First-principles data

Q: What does DFT (r2SCAN) give for Ba2NiPdIn4 in Amm2?
A: The Ba 5d contribution to N(E$_{F}$) in states per eV per Ba atom is 0.42, the Ni 3d contribution to N(E$_{F}$) in states per eV per Ni atom is 0.52, the Pd 4d contribution to N(E$_{F}$) in states per eV per Pd atom is 0.17, the In 5s contribution to N(E$_{F}$) in states per eV per In atom is 0.048 and the In 5p contribution to N(E$_{F}$) in states per eV per In atom is 0.47.

Task: estimate the DFT (r2SCAN) result for HoIr in Pm$\bar{3}$m, No. 221.
Answer: mean atoms-in-molecules (AIM) basin volume for Ho 14.2 Å^3 and mean atoms-in-molecules (AIM) basin volume for Ir 24.6 Å^3

Task: estimate the DFT (r2SCAN) result for YSc$_{2}$MgN in P4/mmm, No. 123.
Answer: 4d orbital population per Y atom (occupied states) 2.3, DOS-weighted average of E − E$_{F}$ over occupied Y 4d states -1.49 eV, 3d orbital population per Sc atom (occupied states) 1.8, DOS-weighted average of E − E$_{F}$ over occupied Sc 3d states -1.51 eV, 2p orbital population per N atom (occupied states) 4.3 and DOS-weighted average of E − E$_{F}$ over occupied N 2p states -3.95 eV

Task: estimate the DFT (r2SCAN) result for MgCuAu2 in P4/mmm.
Answer: mean atoms-in-molecules (AIM) basin volume for Mg 5.4 Å^3, mean atoms-in-molecules (AIM) basin volume for Cu 11.8 Å^3 and mean atoms-in-molecules (AIM) basin volume for Au 23.2 Å^3

Task: estimate the r2SCAN+rVV10 result for PaNI in R-3m.
Answer: mean atoms-in-molecules (AIM) basin volume for Pa 19.4 Å^3, mean atoms-in-molecules (AIM) basin volume for N 13.4 Å^3 and mean atoms-in-molecules (AIM) basin volume for I 40.3 Å^3

Task: estimate the DFT (r2SCAN) result for Np$_{6}$PuO$_{12}$ in R$\bar{3}$, No. 148.
Answer: formation energy -3.55 eV/atom

Task: estimate the DFT (r2SCAN) result for Ba$_{3}$CaP$_{2}$N$_{6}$ in P$\bar{3}$m1, No. 164.
Answer: mean atoms-in-molecules (AIM) basin volume for Ba 26.4 Å^3, mean atoms-in-molecules (AIM) basin volume for Ca 11.9 Å^3, mean atoms-in-molecules (AIM) basin volume for P 7.1 Å^3 and mean atoms-in-molecules (AIM) basin volume for N 19.5 Å^3

Q: What does r2SCAN+rVV10 give for Hg2USe2 in No. 12?
A: The N(E$_{F}$) with SOC is 0.47 per eV per atom.

Q: What does DFT (r2SCAN) give for W$_{2}$Zn$_{9}$Ga$_{3}$ in P$\bar{3}$m1, No. 164?
A: The ε$_{2}$^inter(0.5 eV) is 33, the ε$_{2}$^inter(0.75 eV) is 13, the ε$_{2}$^inter(1 eV) is 7.9, the ε$_{2}$^inter(1.25 eV) is 6.5, the ε$_{2}$^inter(1.5 eV) is 11 and the ε$_{2}$^inter(2 eV) is 11.

Q: What does r2SCAN+rVV10 give for Sr8P5Se in I-4?
A: The C$_{16}$ is -0.4 GPa.

Q: What does DFT (r2SCAN) give for Y2ZnGa5 in I4mm?
A: The average net Bader charge per Y atom is 1.49 e, the average net Bader charge per Zn atom is -0.36 e and the average net Bader charge per Ga atom is -0.52 e.

Task: estimate the DFT (r2SCAN) result for Ba2AuIn3Sn4 in P-4m2.
Answer: small-sphere absorption in water over the 400–700 nm range 14 μm²/μm³ and small-sphere absorption in water over the 700–1350 nm range 4.7 μm²/μm³